DFT results

Q: What does r2SCAN+rVV10 give for Ag$_{2}$HgSiSe$_{2}$S$_{2}$ in C2, no. 5?
A: The theoretical density is 5.93 g/cm³, the E$_{hull}$ (compound itself excluded from the hull) is 43 meV per atom and the E$_{coh}$ is 3.28 eV atom⁻¹.

Q: What does DFT-r2SCAN give for Pd$_{6}$Ag$_{3}$Ge in P2$_{1}$/m, no. 11?
A: The theoretical density is 10.98 g/cm³, the E$_{hull}$ (compound itself excluded from the hull) is 19 meV per atom, the E$_{coh}$ is 3.91 eV atom⁻¹ and the Fermi-level density of states is 0.38 per eV per atom.

Q: What does DFT-r2SCAN give for Rb$_{2}$K$_{12}$Se$_{7}$ in P-6, no. 174?
A: The theoretical density is 2.65 g/cm³, the E$_{hull}$ (compound itself excluded from the hull) is 34 meV per atom and the E$_{coh}$ is 2.66 eV atom⁻¹.

Task: estimate the r2SCAN+rVV10 result for Ca$_{4}$Pd$_{5}$P$_{5}$ in Cmcm, no. 63.
Answer: theoretical density 5.46 g/cm³, E$_{hull}$ (compound itself excluded from the hull) 2 meV per atom, E$_{coh}$ 4.56 eV atom⁻¹ and Fermi-level density of states 0.36 per eV per atom

Q: What does r2SCAN+U give for Cu$_{2}$Mn(AsO$_{4}$)$_{2}$ in P-1, no. 2?
A: The theoretical density is 4.86 g/cm³ and the E$_{hull}$ (compound itself excluded from the hull) is 21 meV per atom.

Task: estimate the r2SCAN+rVV10 result for CuTi$_{4}$Se$_{8}$ in F-43m, no. 216.
Answer: theoretical density 5.29 g/cm³, E$_{hull}$ (compound itself excluded from the hull) 7 meV per atom, E$_{coh}$ 4.69 eV atom⁻¹ and Fermi-level density of states 0.51 per eV per atom

Task: estimate the DFT-r2SCAN result for CsNbN$_{2}$ in Fd-3m, no. 227.
Answer: theoretical density 4.79 g/cm³ and E$_{hull}$ (compound itself excluded from the hull) 7 meV per atom

Task: estimate the r2SCAN+U result for Cu$_{2}$NiSiO$_{5}$ in C2/c, no. 15.
Answer: theoretical density 5.14 g/cm³, E$_{hull}$ (compound itself excluded from the hull) 243 meV per atom and Fermi-level density of states 0.23 per eV per atom

Q: What does DFT-r2SCAN give for MnFe5Co6 in Immm?
A: The theoretical density is 8.27 g/cm³, the E$_{hull}$ (compound itself excluded from the hull) is -5 meV per atom, the E$_{coh}$ is 4.81 eV atom⁻¹ and the Fermi-level density of states is 0.18 per eV per atom.

Q: What does r2SCAN+rVV10 give for InGeS in R-3m, no. 166?
A: The theoretical density is 4.81 g/cm³, the E$_{hull}$ (compound itself excluded from the hull) is 22 meV per atom and the E$_{coh}$ is 3.72 eV atom⁻¹.

Q: What does r2SCAN+U give for sodium chromite (NaCrO$_{2}$) in P6$_{3}$/mmc, no. 194?
A: The theoretical density is 4.34 g/cm³ and the E$_{hull}$ (compound itself excluded from the hull) is 15 meV per atom.

Task: estimate the DFT-r2SCAN result for CeThN$_{2}$ in R-3m, no. 166.
Answer: theoretical density 9.73 g/cm³, E$_{hull}$ (compound itself excluded from the hull) 0 meV per atom, E$_{coh}$ 6.61 eV atom⁻¹ and Fermi-level density of states 0.54 per eV per atom

Q: What does DFT-r2SCAN give for Cu$_{2}$SnTeS$_{2}$ in Imm2, no. 44?
A: The theoretical density is 5.36 g/cm³, the E$_{hull}$ (compound itself excluded from the hull) is 48 meV per atom and the E$_{coh}$ is 3.52 eV atom⁻¹.

Q: What does r2SCAN+U give for Tb$_{3}$CuO$_{6}$ in P-1, no. 2?
A: The theoretical density is 8.12 g/cm³ and the E$_{hull}$ (compound itself excluded from the hull) is 29 meV per atom.

Task: estimate the DFT-PBEsol result for Zr$_{5}$AuIn$_{2}$ in P4/mmm, no. 123.
Answer: theoretical density 8.81 g/cm³, E$_{hull}$ (compound itself excluded from the hull) 41 meV per atom and Fermi-level density of states 0.98 per eV per atom

Q: What does DFT-r2SCAN give for PdCu$_{5}$Ga$_{2}$ in Pbam, no. 55?
A: The theoretical density is 9.29 g/cm³, the E$_{hull}$ (compound itself excluded from the hull) is 34 meV per atom, the E$_{coh}$ is 3.84 eV atom⁻¹ and the Fermi-level density of states is 0.32 per eV per atom.